Na on Ir's site in amorphous Ir45Ta55, mean over sites | PBEsol on r2SCAN geometries (remark: not checked against measurements; a learned potential made the glass; only 2 sites gave a value; sites were chosen for an easy hop of the host's atom) | E_bind to an adjacent Ir vacancy (> 0 for attraction) 0.03 eV